DFT results

compound & symmetry & functional & result \\
\hline
HgZn2BeTe4 & I-42m & r2SCAN+rVV10 & E_form -0.42 eV atom⁻¹ \\
RhBiTeO6 & P-31c & r²SCAN & calculated bandgap 1.40 eV \\